Computed values

NaLiTiCoO₄ (Cm, No. 8) was studied in DFT-PBE (remark: doubtful: the cell and its end members may not have kept one structure), where its ΔH_mix relative to NaLiCo₂O₄ (C2/m) and NaLiTi₂O₄ (C2/m) equals -73.58 meV per atom.